Computed values

Formula, Space group, Case, Method, Remark, Result, observed
IrBi3, "Im-3, no. 204", -, PET-OMat-S (machine-learned potential), -, K0 76 GPa, -
Al3PAs2, "P3m1, no. 156", -, DFT (r2SCAN), -, theoretical bandgap energy 1.7 eV, -
HfGeSi2O8, "C2, no. 5", -, DFT (PBEsol), -, atomic volume 17 Å³/atom, -
HfTi2GeO8, "Pmmm, no. 47", -, DFT (PBE), -, atomic volume 11 Å³/atom, -
ordered InSe0.75S0.25, "P3m1, no. 156", -, PBE+D3(BJ), -, frequency of the lowest Γ-point optical mode (negative values denote imaginary frequencies) 20.61 cm⁻¹, -
Ge2N2O, "Imm2, no. 44", -3% strain applied along the [010] axis, PBEsol+D3(BJ), doubtful, directional harmonic mean hole mass ⟨1/mh*⟩⁻¹ 1.488 m_0, -
ScGa2AlO6, "P-6m2, no. 187", -, r²SCAN+rVV10, -, directional harmonic mean hole mass ⟨1/mh*⟩⁻¹ 0.792 m_0; shear modulus (VRH average) 58.86 GPa; isotropic Young's modulus in the Voigt–Reuss–Hill (VRH) scheme 161.0 GPa; C11 299.1 GPa; C12 250.5 GPa, -
CdCl2, "R-3m, no. 166", +3% isotropic strain within the (0001) plane, PET-MAD-S 1.6+D3(BJ) (machine-learned potential), -, energy difference ΔE with respect to the unstrained lattice 9.273 meV per atom; average in-plane stress (tensile positive) 1.929 GPa, -
double perovskite MgLa2TiO6, -, +1% strain applied along the [100] axis, mBJ, -, theoretical bandgap energy 4.0 eV, -
ordered Ga1.5Al0.5NP, "Cmm2, no. 35", -, DFT (r2SCAN), doubtful: it includes the strain energy of another functional's geometry, ΔHf -0.4 eV per atom, -
Cs2RbMnO3, "P2_12_12_1, no. 19", -, PBE+U, -, atomic volume 27 Å³/atom, -
ordered Sn0.25Ge0.5Si0.25O2, "C2/m, no. 12", -, MACE-MPA-0 (machine-learned potential), -, K0 212 GPa, -
ScInN2, R-3m, -3.6% biaxial strain in the (0001) plane, DFT (PBEsol), without LO-TO splitting, highest-frequency Γ mode without LO–TO splitting 626 cm⁻¹, -
ordered W0.75Mo0.25, "P2/m, no. 10", "[001], [010] shear strain component = +4.5%", DFT (r2SCAN), doubtful: the differences between the cells may be largely numerical noise or rounding, density of states within about 0.2 eV of the Fermi energy 0.423 states/eV per atom; average Fermi velocity 8.004 10⁵ m/s, -
LaYNb2O8, "C2, no. 5", -, r²SCAN+rVV10, -, atomic volume 13 Å³/atom, -
HAlO2, "Pnnm, no. 58", -, DFT (PBEsol), -, frequency of the lowest Γ-point optical mode (negative values denote imaginary frequencies) -267.0 cm⁻¹; average ε∞ 3.260, -
MnSeO3F, P21/c, -, PBE+U, -, ΔHf -1.8 eV per atom, -
CoPt2Si6, "I4/mmm, no. 139", "[100], [001] shear strain component = +4.5%", DFT (PBEsol), -, mean nearest-neighbour distance 2.384 Å; shortest Co–neighbor distance in the first coordination shell 2.321 Å; maximum first-shell bond length around cobalt 2.345 Å, -
Ba2TiSnO6, P4/mmm, +1.6% biaxial strain in the (001) plane, DFT (r2SCAN), -, energy difference ΔE with respect to the unstrained lattice 6.592 meV per atom; average in-plane stress (tensile positive) 4.988 GPa, -
body-centered cubic Ag, -, -, PET-OMAD-S (machine-learned potential), -, C11 107.6 GPa; C12 116.0 GPa; C44 67.19 GPa, -
Na2S, "P6_3/mmc, no. 194", -, SevenNet-0 (machine-learned potential), -, C11 52.64 GPa; C12 62.70 GPa; C13 17.73 GPa; C33 32.32 GPa; C44 16.63 GPa, -
TiO2, Fd-3m, -, r²SCANh, -, theoretical bandgap energy 4.7 eV, "TiO2 (anatase, I41/amd): band gap = 3.2 eV (bulk)"
SiGe, Imm2, -, SevenNet-0 (machine-learned potential), -, "shear modulus (VRH average) 32.79 GPa; isotropic Young's modulus in the Voigt–Reuss–Hill (VRH) scheme 85.03 GPa; Poisson's ratio (Hill) 0.297; empirical-model Hv 4.951 GPa; aggregate compressional wave velocity VP 5.443 km s⁻¹; speed of sound (shear waves, polycrystal) 2.926 km s⁻¹", -
Ti2CSi, Pmc21, -, DFT (r2SCAN), -, ΔHf -0.6 eV per atom, -
C54 TiSi2, -, -1.2% strain applied along the [010] axis, DFT (PBE), "doubtful: the average over energy may be far from the value at the Fermi level itself, and can even change the other way", density of states within about 0.2 eV of the Fermi energy 0.370 states/eV per atom, -
AuIn4, C2/m, -, DFT (PBEsol), -, density of states within about 0.2 eV of the Fermi energy 0.415 states/eV per atom, -
ordered Hf0.25Ti0.75Si2, "Amm2, no. 38", "[100], [010] shear strain component = +4.5%", DFT (r2SCAN), -, density of states within about 0.4 eV of the Fermi energy 0.262 states/eV per atom; energy difference ΔE with respect to the unstrained lattice 12.93 meV per atom; shear stress 6.207 GPa, -
Mg3S2Te, "P3m1, no. 156", -, DFT (PBE), -, directional harmonic mean hole mass ⟨1/mh*⟩⁻¹ 0.459 m_0, -
ordered MnS0.5Se0.5, "P-6m2, no. 187", +2% strain applied along the [1-100] axis, SevenNet-l3i5 (machine-learned potential), doubtful: it relaxed to a cell whose proportions differ from the given one's by over 8%, energy difference ΔE with respect to the unstrained lattice 2.194 meV per atom; longitudinal stress in uniaxial tension (+) or compression (−) 1.978 GPa, -
ordered Ga0.4Al0.6P0.6As0.4, "Imm2, no. 44", -, HSE06@PBE, -, theoretical direct band gap 2.285 eV, -
Sn7Si5, "Cm, no. 8", -, SevenNet-0 (machine-learned potential), without LO-TO splitting, highest-frequency Γ mode without LO–TO splitting 414 cm⁻¹, -
ordered Ga0.25Al0.75P0.5As0.5, "Pm, no. 6", +2.4% strain applied along the [001] axis, DFT (PBEsol), -, a-axis length 6.830 Å; b-axis length 3.910 Å; lattice parameter c 6.984 Å; mass per unit volume 3.444 g/cm³; mean nearest-neighbour distance 2.403 Å; shortest P–neighbor distance in the first coordination shell 2.391 Å, -